Computed values

CdMg6O8Zn in P2/m, no. 10, +1.5% (010) biaxial strain / HSE06@PBE / calculated bandgap 4.22 eV
LiCl in P63mc / DFT (PBE) / arithmetic mean of the Voigt and Reuss shear moduli 9.02 GPa / Hill-averaged Young's modulus 24.12 GPa / energy relative to the rock-salt phase -25.10 meV per atom / polycrystalline Poisson's ratio ν (Hill average) 0.336 / polycrystalline longitudinal sound velocity 4.663 km s⁻¹ / shear sound speed (polycrystalline) 2.316 km s⁻¹; vs measured: LiCl (NaCl structure, Fm-3m): Young's modulus = 47.97 GPa (polycrystal, 298 K, Voigt-Reuss-Hill average of single-crystal constants, from single-crystal elastic constants); LiCl (rock salt, Fm-3m): shear modulus = 19.26 GPa (295 K, Hill average of measured single-crystal constants, ultrasonic pulse), Poisson's ratio = 0.248 (295 K, Hill average of single-crystal constants, ultrasonic pulse), longitudinal speed of sound = 5.17 km/s (300 K, Hill average of measured single-crystal constants, ultrasonic pulse), transverse speed of sound = 3.046 km/s (295 K, Hill average of measured single-crystal constants, ultrasonic pulse)
cubic strontium stannate in Pm-3m, no. 221, P = 4 GPa / PBEsol0 / calculated bandgap 3.70 eV; vs measured: SrSnO3 (perovskite, Pnma) at ambient pressure: optical gap = 4.06 eV
spinel ZnCr2S4 in Fd-3m, -1.5% uniaxial strain along [001], other dimensions held / PET-OMat-S (machine-learned potential) (remark: without LO-TO splitting) / top zone-centre optical mode 377 cm-1